[r2SCAN] SnPt6Y2 (C2/m): free-carrier plasma energy without interband screening = 3.49 eV, minimum Drude plasma frequency over polarization directions = 3.18 eV, lowest plasmon energy = 12.43 eV, localized surface plasmon resonance quality factor −ε_1/ε_2 at 633 nm = 0.01, solar absorptance at zero transmittance = 41 %, VLT (10 nm film) = 21 %
[r2SCAN] RbGd(SO4)2·H2O (P21/c): energy above the ground-state hull = 0.0 meV per atom, atomisation energy per atom = 4.74 eV per atom, theoretical density = 3.84 g/cc
[r2SCAN+rVV10] PtRhCa6 (Amm2): 450 nm reflectance = 48 %, 550 nm reflectance = 54 %, 633 nm reflectance = 60 %, 650 nm reflectance = 61 %
[r2SCAN] Pt5NbTi4 (P4/mmm): fractional change in magnetic moment per fractional change in volume = 0.85, bulk modulus of elasticity = 217 GPa